Relaxed structures from a DFT study of HfCp(NMe2)3 adsorbed on amorphous SiO2 with 2.1 OSiMe3 and 2.1 OH per nm²

They can include metastable forms and reference structures, such as a clean host or a free molecule. Learned potentials proposed many of the starting structures, and made any amorphous part.

A slab (C20H59HfN3O60Si32), relaxed in r2SCAN+rVV10 with the first 34 atoms held:
175
Lattice="12.0481 0 0 -0.1842 12.0409 0 0 0 38" pbc="T T F"
H 6.495 8.504 5
H 1.397 2.37 5.221
H 5.891 4.253 5.189
H 11.44 11.547 5.236
O 0.269 11.591 5.618
O 0.771 2.226 5.933
O 8.161 3.645 6.092
H 10.633 4.226 6.212
Si 6.606 3.958 6.436
Si 6.571 8.685 6.449
Si 0.771 0.764 6.654
O 7.192 10.182 6.744
H 2.94 4.14 6.884
Si 9.444 3.98 7.027
O 5.941 2.668 7.147
O 7.549 7.546 7.092
O 5.076 8.57 7.086
O 2.237 0.405 7.21
O 6.488 5.182 7.481
O 9.145 0.083 7.704
O 11.695 0.874 7.784
O 9.067 5.368 7.81
O 3.884 10.753 7.875
O 9.703 2.679 7.951
Si 7.654 6.183 7.968
Si 7.948 10.878 8
Si 3.326 0.06 8.346
Si 10.2 1.178 8.301
Si 4.285 9.267 8.312
O 8.806 9.659 8.647
O 2.967 8.441 8.835
O 6.863 11.426 9.101
O 5.329 9.28 9.562
O 2.308 11.819 9.685
Si 3.016 4.296 8.331
O 3.019 5.893 8.453
O 4.473 1.163 8.661
Si 5.365 2.515 8.665
O 4.387 3.746 8.99
O 1.811 3.595 9.159
O 7.321 6.43 9.531
Si 2.851 7.017 9.57
O 6.543 2.619 9.791
O 10.339 1.091 9.907
Si 9.203 9.474 10.213
O 1.409 6.775 10.272
O 10.68 10.021 10.492
O 11.743 3.255 10.559
O 4.14 7.023 10.57
Si 1.311 3.313 10.678
O 9.007 7.964 10.719
Si 7.104 11.481 10.698
O 9.053 3.165 10.789
Si 10.466 2.349 10.935
Si 4.965 8.394 10.909
Si 7.611 2.439 10.997
Si 7.665 7.078 10.966
Si 2.011 0.286 11.141
O 7.93 0.857 11.079
O 8.181 10.361 11.105
O 1.976 1.92 11.222
O 0.326 11.814 11.381
O 6.412 7.992 11.496
O 1.705 4.574 11.648
Si 1.17 6.12 11.747
O 5.845 11.265 11.688
Si 11.408 10.606 11.812
O 3.966 9.242 11.851
O 7.955 6.019 12.138
O 11.705 6.134 12.334
O 2.768 11.62 12.263
O 10.738 1.827 12.432
O 0.218 9.353 12.358
O 7.103 2.799 12.497
O 1.95 7.192 12.702
Si 3.356 10.264 12.948
O 10.32 11.254 12.859
Si 5.944 11.239 13.33
Si 1.146 8.466 13.357
H 7.987 10.327 13.367
Si 10.291 0.716 13.512
Si 8.269 6.342 13.72
O 6.207 0.711 13.85
Si 7.334 1.862 13.821
H 4.336 3.285 13.774
O 9.716 7.089 13.787
O 7.147 10.267 13.841
O 8.742 1.065 13.864
Si 11.231 6.545 13.861
O 2.263 9.509 13.876
O 4.569 10.668 13.927
H 7.058 8.218 14.084
H 4.99 4.877 14.182
O 7.127 7.294 14.363
O 0.123 7.783 14.399
C 4.531 3.975 14.6
O 8.449 5.01 14.58
H 7.818 4.288 14.727
O 11.436 5.296 14.835
O 11.152 0.8 14.859
H 3.563 4.26 15.018
O 7.073 2.789 15.115
H 10.615 9.795 15.443
H 5.211 8.495 15.577
H 4.449 1.015 15.811
H 0.261 10.137 15.817
Si 5.621 3.193 15.889
H 1.4 3.51 16.22
C 11.281 10.293 16.152
H 10.252 2.994 16.262
C 4.381 8.481 16.266
Si 11.079 0.055 16.355
H 8.457 11.727 16.426
Si 11.54 5.065 16.477
H 1.941 5.175 16.483
C 4.859 1.652 16.597
H 4.055 6.301 16.555
H 8.072 8.477 16.562
H 3.97 10.638 16.632
C 1.213 4.422 16.793
H 6.504 5.32 16.795
C 3.762 7.315 16.782
C 3.726 9.604 16.824
H 9.248 4.292 16.896
C 9.354 0.251 17.035
H 1.316 0.741 16.958
C 10.236 3.836 16.957
H 9.024 1.29 17.059
H 10.306 7.127 17.053
H -0.002 7.415 17.073
H 7.056 9.807 17.145
H 11.175 9.774 17.109
H 5.592 1.067 17.16
C 6.12 4.386 17.215
H 4.047 1.914 17.282
C 11.27 6.695 17.336
C 0.332 0.839 17.425
C 7.687 8.972 17.467
H 0.149 1.897 17.609
C 2.724 7.721 17.653
C 2.702 9.131 17.68
H 6.901 3.956 17.847
H 1.385 4.199 17.849
H 5.278 4.639 17.863
H 10.382 3.453 17.97
H 8.234 6.416 17.957
H 8.549 9.404 18.001
H 9.113 11.893 18.052
H 2.076 7.073 18.222
N 6.948 8.058 18.314
H 2.019 9.736 18.257
H 0.374 0.333 18.393
H 11.264 6.571 18.422
Hf 4.979 8.44 18.671
C 7.792 6.988 18.788
H 3.461 5.538 19.084
H 3.359 11.224 19.16
H 7.221 6.296 19.407
H 8.634 7.379 19.383
H 4.898 0.277 19.47
N 5.178 10.262 19.621
C 4.251 11.364 19.769
H 6.841 11.515 19.996
C 3.872 5.755 20.07
N 4.617 6.992 20.069
H 7.139 9.783 20.231
H 4.514 4.907 20.357
C 6.396 10.572 20.352
H 3.038 5.778 20.79
H 3.928 11.486 20.815
C 5.213 7.215 21.375
H 5.796 8.14 21.392
H 6.204 10.7 21.429
H 5.889 6.392 21.652
H 4.45 7.292 22.164

A slab (C20H59HfN3O60Si32), relaxed in r2SCAN+rVV10 with the first 34 atoms held:
175
Lattice="12.0481 0 0 -0.1842 12.0409 0 0 0 38" pbc="T T F"
H 6.495 8.504 5
H 1.397 2.37 5.221
H 5.891 4.253 5.189
H 11.44 11.547 5.236
O 0.269 11.591 5.618
O 0.771 2.226 5.933
O 8.161 3.645 6.092
H 10.633 4.226 6.212
Si 6.606 3.958 6.436
Si 6.571 8.685 6.449
Si 0.771 0.764 6.654
O 7.192 10.182 6.744
H 2.94 4.14 6.884
Si 9.444 3.98 7.027
O 5.941 2.668 7.147
O 7.549 7.546 7.092
O 5.076 8.57 7.086
O 2.237 0.405 7.21
O 6.488 5.182 7.481
O 9.145 0.083 7.704
O 11.695 0.874 7.784
O 9.067 5.368 7.81
O 3.884 10.753 7.875
O 9.703 2.679 7.951
Si 7.654 6.183 7.968
Si 7.948 10.878 8
Si 3.326 0.06 8.346
Si 10.2 1.178 8.301
Si 4.285 9.267 8.312
O 8.806 9.659 8.647
O 2.967 8.441 8.835
O 6.863 11.426 9.101
O 5.329 9.28 9.562
O 2.308 11.819 9.685
Si 3.017 4.298 8.33
O 3.022 5.894 8.453
O 4.473 1.162 8.661
Si 5.364 2.514 8.664
O 4.386 3.745 8.99
O 1.81 3.599 9.159
O 7.323 6.431 9.532
Si 2.851 7.017 9.571
O 6.543 2.618 9.789
O 10.339 1.093 9.907
Si 9.202 9.476 10.214
O 1.408 6.775 10.27
O 10.677 10.027 10.494
O 11.743 3.259 10.557
O 4.139 7.024 10.573
Si 1.31 3.316 10.678
O 9.007 7.966 10.72
Si 7.104 11.484 10.698
O 9.052 3.168 10.784
Si 10.465 2.353 10.933
Si 4.965 8.395 10.909
Si 7.611 2.442 10.995
Si 7.665 7.08 10.966
Si 2.01 0.289 11.14
O 7.933 0.859 11.079
O 8.178 10.361 11.105
O 1.976 1.923 11.22
O 0.325 11.819 11.382
O 6.412 7.992 11.496
O 1.703 4.578 11.649
Si 1.169 6.123 11.746
O 5.845 11.273 11.688
Si 11.404 10.614 11.814
O 3.968 9.246 11.852
O 7.956 6.023 12.14
O 11.705 6.138 12.335
O 2.768 11.624 12.262
O 10.735 1.835 12.432
O 0.212 9.361 12.363
O 7.102 2.804 12.493
O 1.948 7.199 12.699
Si 3.357 10.269 12.947
O 10.315 11.264 12.859
Si 5.944 11.248 13.331
Si 1.145 8.472 13.356
H 7.986 10.333 13.365
Si 10.288 0.727 13.514
H 4.345 3.381 13.735
Si 8.271 6.347 13.721
Si 7.33 1.875 13.823
O 9.717 7.097 13.786
O 7.147 10.276 13.842
O 6.207 0.72 13.851
O 8.741 1.082 13.873
Si 11.231 6.551 13.861
O 2.263 9.514 13.873
O 4.569 10.675 13.926
H 7.055 8.22 14.089
H 5.027 4.955 14.165
O 7.127 7.296 14.366
O 0.124 7.788 14.4
C 4.546 4.059 14.57
O 8.456 5.016 14.581
H 7.822 4.297 14.726
O 11.436 5.303 14.837
O 11.156 0.811 14.856
H 3.58 4.361 14.982
O 7.058 2.809 15.109
H 10.623 9.806 15.448
H 5.179 8.545 15.597
H 4.385 1.093 15.751
H 0.272 10.144 15.814
Si 5.605 3.243 15.864
H 1.427 3.565 16.242
C 11.294 10.305 16.152
H 10.289 2.987 16.268
C 4.348 8.545 16.285
Si 11.1 0.068 16.353
C 4.8 1.713 16.548
Si 11.535 5.082 16.481
H 1.933 5.242 16.499
H 8.479 11.747 16.452
H 4.013 6.371 16.607
H 8.025 8.496 16.579
H 3.945 10.709 16.616
C 1.219 4.475 16.809
H 6.508 5.349 16.797
C 3.722 7.39 16.817
C 3.697 9.679 16.824
H 1.346 0.75 16.922
H 9.255 4.269 16.89
C 10.252 3.831 16.959
H 10.257 7.123 17.04
C 9.383 0.268 17.054
H 5.514 1.107 17.112
H 9.056 1.308 17.084
H -0.056 7.443 17.071
H 7.024 9.848 17.136
H 11.19 9.789 17.111
H 3.987 1.987 17.227
C 6.11 4.417 17.206
C 11.227 6.71 17.331
C 0.369 0.854 17.403
C 7.648 9.014 17.474
H 0.191 1.914 17.582
C 2.685 7.813 17.679
C 2.669 9.224 17.685
H 6.88 3.97 17.84
H 1.389 4.262 17.868
H 5.265 4.675 17.85
H 10.399 3.456 17.975
H 8.176 6.467 18.024
H 8.514 9.449 17.998
H 9.153 11.909 18.07
H 2.032 7.176 18.256
N 6.901 8.126 18.342
H 1.989 9.841 18.254
H 0.423 0.354 18.374
H 11.217 6.591 18.418
Hf 4.937 8.537 18.694
C 7.737 7.06 18.84
H 3.453 5.641 19.131
H 3.34 11.351 19.118
H 4.889 0.393 19.419
H 8.581 7.458 19.428
H 7.161 6.386 19.475
N 5.146 10.376 19.604
C 4.23 11.49 19.73
H 6.824 11.618 19.954
C 3.837 5.877 20.124
N 4.561 7.126 20.125
H 7.101 9.888 20.231
C 6.366 10.689 20.331
H 4.484 5.042 20.435
H 2.985 5.895 20.823
H 3.902 11.631 20.771
C 5.12 7.377 21.444
H 6.171 10.844 21.404
H 5.685 8.312 21.463
H 5.802 6.568 21.749
H 4.334 7.449 22.211
